{"compound": "Ti4CrGa3", "space_group": "#139", "system": "(100) facet, film thickness 8.5 Å", "method": "PBEsol", "density of states within about 0.2 eV of the Fermi level [states/eV per atom]": 0.946}
{"compound": "LaInOSe2", "space_group": "#129", "system": "(101) facet, film thickness 7.8 Å", "method": "PBEsol", "surface energy [J/m2]": 0.50}
{"compound": "Hf6Si2P", "space_group": "#189", "system": "(10-10) facet, film thickness 18.6 Å", "method": "SOGGA", "theoretical band gap [eV]": 0.00}
{"compound": "iron monosilicide", "space_group": "#221", "system": "(110) facet, film thickness 5.8 Å", "method": "r²SCAN+rVV10", "density of states within about 0.2 eV of the Fermi level [states/eV per atom]": 0.646}
{"compound": "CoNiCu2", "space_group": "#166", "system": "(11-20) facet, film thickness 6.2 Å", "method": "PBEsol", "work function [eV]": 4.61}
{"compound": "BiTe2", "space_group": "#12", "system": "isolated sheet, 2 monolayers", "method": "r²SCAN+D3(BJ)", "mean distance to the nearest neighbour [Å]": 2.841, "height between the outermost atoms [Å]": 8.898, "mean spacing of the layers [Å]": 5.360}
{"compound": "cubic Laves phase YbFe2", "space_group": "Fd-3m", "method": "HSE06", "density of states within about 0.4 eV of the Fermi level [states/eV per atom]": 0.737, "spin polarisation near the Fermi level [%]": -68.57, "largest spin moment on one atom [μB]": 2.964}
{"compound": "germylpotassium", "space_group": "#11", "system": "Sb on the Ge site, 1 of 6 replaced", "method": "r²SCAN", "substitution energy [eV]": 1.70}
{"compound": "Pd2Au4In3", "system": "(001) surface slab, roughly 8 angstroms thick, using the ordered phase's crystallographic axes", "method": "WC", "work function [eV]": 4.62}
{"compound": "SrSn2Te3", "space_group": "C2/m", "system": "(010) surface, 20.5 Å film", "method": "r²SCAN", "theoretical band gap [eV]": 0.31}
{"compound": "VPt4", "space_group": "#87", "method": "BEEF-vdW", "theoretical band gap [eV]": 0.00}
{"compound": "SnSTe", "space_group": "#160", "system": "neutral Sn antisite on the Te site (3-fold site), vs. pure elements, 24 atoms/cell", "method": "PBEsol", "defect formation energy [eV]": -0.09}
{"compound": "Au2GeBi2", "space_group": "#2", "system": "(100) facet, film thickness 7.9 Å", "method": "HSE06", "remark": "doubtful: it includes the strain energy of another functional's geometry", "surface energy [J/m2]": 0.30}
{"compound": "InGa2AsSb2", "space_group": "Cm", "system": "(010) surface, 8.6 Å film", "method": "r²SCAN", "surface energy [J/m2]": 0.49}
{"compound": "Si4CGe3", "space_group": "C2", "system": "neutral C interstitial, 64-atom cell", "method": "r²SCAN", "theoretical widest gap near the Fermi level [eV]": 0.331, "theoretical gap between filled and empty levels [eV]": 0.331}
{"compound": "BaSrSO", "space_group": "#119", "method": "SG4", "mean electron mass [m_e]": 0.46}